Computed values

PET-OMAD-S (machine-learned potential) run on tetragonal strontium bismuth tantalum oxide, ε_biax = -3% in the (001) plane, all other strains zero finished: energy difference ΔE with respect to the unstrained lattice = 33.79 meV atom⁻¹, average in-plane normal stress (+ tensile, − compressive) = -14.46 GPa
revPBE run on KLaZr2O6 (Pmm2) finished: calculated E_g = 3.27 eV
LDA run on rhombohedral magnesium hafnium arsenide (MgHfAs2) (R-3m) finished: calculated density = 7.483 g cm⁻³, mean distance to the closest neighbouring atom = 2.686 angstrom, lattice parameter along the a axis = 3.776 angstrom, length of lattice vector c = 19.02 angstrom, mean distance d_avg of the 6 nearest atoms from the As site = 2.695 angstrom
PBEsol run on cubic AlSb (aluminium antimonide) (F-43m) finished: calculated smallest direct gap = 1.501 eV; vs observed: smallest direct gap 2.2 eV (zincblende, 300 K)
PBE run on trigonal TiLuSO6 (P312) finished: volume per atom = 11.0 Å^3/atom
PBEsol run on cubic Zr-Hf-Fe compound ZrHfFe4 (F-43m) finished: DOS within ~0.2 eV of E_F = 0.855 states/eV per atom, spin polarization near E_F = -14.05 %, max. atomic spin moment m_s = 1.700 μB
PBE run on stannite SnHgCu2S4 finished: volume per atom = 22.0 Å^3/atom
PBE0@PBE run on monoclinic SnMg2GeO4 (Cm), ε_[100] = -3%, uniaxial finished: calculated smallest direct gap = 3.913 eV